DFT results

When Si: silicon with 1 B and 2 Sb added, and 2 Si removed, structure 15f95d is calculated with DFT-r2SCAN, the energy relative to the initial configuration is -0.74 eV.